DFT results

1. cubic GaP, platinum on the gallium site, charge -2, spin 1/2, about Cs symmetry, nucleus: P with 4 Ga at 2.36 to 2.38 Å, 6.03 Å from the atom with the most spin: DD-PBE0 on HSE06 geometries (remark: the isotropic part lacks core polarization) ³¹P Fermi contact hyperfine constant 39.5 MHz, ³¹P anisotropic hyperfine coupling constant b (A∥ = a + 2b) 5.08 MHz